Calculated properties

monoclinic Bi$_2$Ba$_4$S (No. 12), neutral S vacancy ($\mathrm{V_{S}}$), 28-atom cell, chemical potentials of the pure elements by r²SCAN => E$_f$ 4.91 eV